DFT results

Formula, System, Method, Remark, Result
reaction HF + [BF₂(OH)₂]⁻ → H₂O + [BF₃(OH)]⁻ in aqueous solution, "undissociated species, c = 1 mol/L, pure H2O as implicit solvent only", DLPNO-CCSD(T)/CBS//B3LYP-D4 plus ωB97M-V/SMD solvation, "ωB97M-V favors borates' fluorination far too much, to judge by measurements; the continuum hydrates HF too weakly", change in Gibbs energy on reaction at 25 °C -51.4 kJ mol⁻¹
reaction H₃PO₄ + As(OH)₂(OAs(OH)₂) → P(O)(OH)₂(OAs(OH)₂) + As(OH)₃ in water, "undissociated species, c = 1 mol/L, pure H2O as implicit solvent only", DLPNO-CCSD(T)/CBS//B3LYP-D4 plus ωB97M-V/SMD solvation, checked against only a few measurements, change in Gibbs energy on reaction at 25 °C -14.3 kJ mol⁻¹
reaction in water with reactants H₃PO₄ and GeF(OH)₂(OSiH₃) and products P(O)(OH)₂(OGeF(OH)₂) and SiH₃(OH), "undissociated species, c = 1 mol/L, pure H2O as implicit solvent only", PBE0-D3(BJ)/SMD//B3LYP-D4, checked against only a few measurements, change in Gibbs energy on reaction at 25 °C 6.5 kJ mol⁻¹
reaction CH₃C(O)OOH + Ge(SiH₃)₂(OSiH₃)₂ → CH₃COOH + Ge(SiH₃)(OSiH₃)₃ in aqueous solution, "undissociated species, c = 1 mol/L, pure H2O as implicit solvent only", DLPNO-CCSD(T)/CBS//B3LYP-D4 plus ωB97M-V/SMD solvation, checked against only a few measurements, change in Gibbs energy on reaction at 25 °C -465.6 kJ mol⁻¹
aqueous reaction H3PO4 + Zn(OH)(OIn(OH)2(H2O))(H2O)2 → P(O)(OH)2(OIn(OH)2(H2O)) + Zn(OH)2(H2O)2, "undissociated species, c = 1 mol/L, pure H2O as implicit solvent only", DLPNO-CCSD(T)/CBS//B3LYP-D4 plus ωB97M-V/SMD solvation, checked against only a few measurements, change in Gibbs energy on reaction at 25 °C 11.3 kJ mol⁻¹
reaction HBr + InCl₂(PH₂)(H₂O) → PH₃ + InBrCl₂(H₂O) in aqueous solution, "undissociated species, c = 1 mol/L, pure H2O as implicit solvent only", LC-ωPBE-D3(BJ)/SMD//B3LYP-D4, checked against only a few measurements, change in Gibbs energy on reaction at 25 °C -64.9 kJ mol⁻¹
reaction HF + Si(OH)₃(SiH₃) → SiF(OH)₃ + SiH₄ in aqueous solution, "undissociated species, c = 1 mol/L, pure H2O as implicit solvent only", ωB97M-V/SMD//B3LYP-D4, checked against only a few measurements; the continuum hydrates HF too weakly, change in Gibbs energy on reaction at 25 °C -163.8 kJ mol⁻¹; electronic energy of reaction -155.5 kJ mol⁻¹
reaction H₂O₂ + Si(OH)(OSiH₃)₃ → H₂O + Si(OOH)(OSiH₃)₃ in aqueous solution, "undissociated species, c = 1 mol/L, pure H2O as implicit solvent only", LC-ωPBE-D3(BJ)/SMD//B3LYP-D4, checked against only a few measurements, change in Gibbs energy on reaction at 25 °C 28.0 kJ mol⁻¹
the aqueous reaction H2O + H4O6Si2 (SMILES O[Si]1(O)O[Si](O)(O)O1) → Si(OH)3(OSi(OH)3), "undissociated molecules at 1 mol/L in pure water, no explicit solvent", LC-ωPBE-D3(BJ)/SMD//B3LYP-D4, checked against only a few measurements, change in Gibbs energy on reaction at 25 °C -73.1 kJ mol⁻¹
reaction HF + SiH(SiH₃)₃ → SiF(SiH₃)₃ + H₂ in aqueous solution, "undissociated species, c = 1 mol/L, pure H2O as implicit solvent only", r2SCAN-D4/SMD//B3LYP-D4, checked against only a few measurements; the continuum hydrates HF too weakly, change in Gibbs energy on reaction at 25 °C -70.6 kJ mol⁻¹
aqueous reaction HF + H14F2Si10 (SMILES F[Si]1(F)[SiH]2[SiH2][SiH]3[SiH2][SiH]([SiH2]2)[SiH2][SiH]1[SiH2]3) → H15F3Si10 (SMILES F[Si](F)(F)[SiH]1[SiH2][SiH]2[SiH2][SiH2][SiH2][SiH]([SiH2]2)[SiH2]1), "undissociated species, c = 1 mol/L, pure H2O as implicit solvent only", LC-ωPBE-D3(BJ)/SMD//B3LYP-D4, checked against only a few measurements; the continuum hydrates HF too weakly, change in Gibbs energy on reaction at 25 °C -92.9 kJ mol⁻¹
reaction H₂O + GeF₃(OSiH₃) → SiH₃(OH) + GeF₃(OH) in aqueous solution, "undissociated species, c = 1 mol/L, pure H2O as implicit solvent only", ωB97M-V/SMD//B3LYP-D4, checked against only a few measurements, change in Gibbs energy on reaction at 25 °C -7.8 kJ mol⁻¹; electronic energy of reaction 5.5 kJ mol⁻¹
"HCl + Y(OH)₂(OYF₂(H₂O))(H₂O) = YF₂Cl(H₂O) + Y(OH)₃(H₂O) (aqueous, left to right)", "undissociated species, c = 1 mol/L, pure H2O as implicit solvent only", ωB97M-V/C-PCM//B3LYP-D4, checked against only a few measurements, change in Gibbs energy on reaction at 25 °C -23.8 kJ mol⁻¹
the aqueous reaction Si(CH3)3(NHSiH3) + H2O → Si(OH)(CH3)3 + SiH3(NH2), "undissociated molecules at 1 mol/L in pure water, no explicit solvent", LC-ωPBE-D3(BJ)/SMD//B3LYP-D4, checked against only a few measurements, change in Gibbs energy on reaction at 25 °C -34.5 kJ mol⁻¹
reaction H₂O₂ + GeF₂(SiH₃)₂ → H₂O + GeF₂(SiH₃)(OSiH₃) in aqueous solution, "undissociated species, c = 1 mol/L, pure H2O as implicit solvent only", PBE0-D3(BJ)/SMD//B3LYP-D4, checked against only a few measurements, change in Gibbs energy on reaction at 25 °C -427.8 kJ mol⁻¹
the aqueous reaction CH3C(O)OOH + SiH(OH)(SiH3)(SnH3) → CH3COOH + Si(OH)2(SiH3)(SnH3), "undissociated molecules at 1 mol/L in pure water, no explicit solvent", LC-ωPBE-D3(BJ)/SMD//B3LYP-D4, checked against only a few measurements, change in Gibbs energy on reaction at 25 °C -436.2 kJ mol⁻¹
aqueous reaction HOOCCOOH + In(OH)2(OGa(OH)2(H2O))(H2O) → In(OH)2(OC(O)(C(O)(OH)))(H2O) + Ga(OH)3(H2O), "undissociated species, c = 1 mol/L, pure H2O as implicit solvent only", PBE0-D3(BJ)/SMD//B3LYP-D4, checked against only a few measurements, change in Gibbs energy on reaction at 25 °C -7.3 kJ mol⁻¹
aqueous H₂O + Ti(OH)₃(OSi(OH)₃) reaction that gives Si(OH)₄ + Ti(OH)₄, "undissociated species, c = 1 mol/L, pure H2O as implicit solvent only", r2SCAN-D4/SMD//B3LYP-D4, checked against only a few measurements, change in Gibbs energy on reaction at 25 °C 3.7 kJ mol⁻¹
reaction HF + Si(OH)₂(OSiH₃)₂ → SiH₃(OH) + SiF(OH)₂(OSiH₃) in aqueous solution, "undissociated species, c = 1 mol/L, pure H2O as implicit solvent only", r2SCAN-D4/SMD//B3LYP-D4, checked against only a few measurements; the continuum hydrates HF too weakly, change in Gibbs energy on reaction at 25 °C -29.7 kJ mol⁻¹
reaction CH₃C(O)OOH + Si(OH)(SiH₃)₂(OSiH₃) → CH₃COOH + Si(OH)(SiH₃)(OSiH₃)₂ in aqueous solution, "undissociated species, c = 1 mol/L, pure H2O as implicit solvent only", r2SCAN-D4/SMD//B3LYP-D4, checked against only a few measurements, change in Gibbs energy on reaction at 25 °C -529.2 kJ mol⁻¹
aqueous HCl + Ta(O)(OH)₂(OTa(O)(OH)₂) reaction that gives Ta(O)Cl(OH)₂ + Ta(O)(OH)₃, "undissociated species, c = 1 mol/L, pure H2O as implicit solvent only", DLPNO-CCSD(T)/CBS//B3LYP-D4 plus ωB97M-V/SMD solvation, checked against only a few measurements, change in Gibbs energy on reaction at 25 °C -5.7 kJ mol⁻¹
the aqueous reaction H3PO4 + Si(OH)3(OBF(OH)) → P(O)(OH)2(OBF(OH)) + Si(OH)4, "undissociated molecules at 1 mol/L in pure water, no explicit solvent", ωB97M-V/C-PCM//B3LYP-D4, checked against only a few measurements, change in Gibbs energy on reaction at 25 °C 10.1 kJ mol⁻¹
reaction H₂O + [In(OH)₃(NH₂)]⁻ → NH₃ + [In(OH)₄]⁻ in aqueous solution, "undissociated species, c = 1 mol/L, pure H2O as implicit solvent only", ωB97M-V/SMD//B3LYP-D4, checked against only a few measurements, change in Gibbs energy on reaction at 25 °C -46.3 kJ mol⁻¹; electronic energy of reaction -36.2 kJ mol⁻¹
the aqueous reaction SiH(OH)(NH2)(SiH3) + H2O2 → Si(OH)2(NH2)(SiH3) + H2O, "undissociated molecules at 1 mol/L in pure water, no explicit solvent", ωB97M-V/C-PCM//B3LYP-D4, checked against only a few measurements, change in Gibbs energy on reaction at 25 °C -441.4 kJ mol⁻¹